DFT results

Q: What does r2SCAN give for NaLiRaSnSe4 (space group I-4)?
A: The mean electron effective mass is 0.60 electron masses.